crystal  case  method  remark  wave number (harmonic) [cm^-1]
alpha-cristobalite SiO2 (101) surface carrying 4.9 × 10¹⁴ single silanols/cm²  loss peak (mostly the free O-H stretch of hydrogen-bonded OH2 bonded to Mg) in the infrared difference spectrum (after less before, reacting groups only, field normal to the surface, 20 cm-1 line width) of the step Mg-O-H* + Hf(NMe2)4 → Mg-O-Hf(NMe2)3* + HNMe2 (earlier: MgCp2 binds at O-H and loses Cp as CpH, then H2O replaces the grafted group's Cp with OH, releasing CpH), 1.6 nm² supercell  r²SCAN+rVV10  such values missed their lab check in r2SCAN+rVV10; other bonds also changed, which the equation doesn't show; the product may have lower forms  3831